With scalar-relativistic r2SCAN, we obtain for an isolated system of one neutral osmium atom and one neutral mercury atom (lowest electronic state found, classical scattering by the repulsive part of the potential, Os striking Hg at rest, by laboratory energy) (remark: not checked against measurements) a nuclear stopping cross-section εn at an incident energy of 195 eV of 565 eV Å², a nuclear stopping cross-section εn at an incident energy of 585 eV of 1120 eV Å², a nuclear stopping cross-section εn at an incident energy of 1948 eV of 2230 eV Å² and a nuclear stopping cross-section εn at an incident energy of 5845 eV of 3910 eV Å².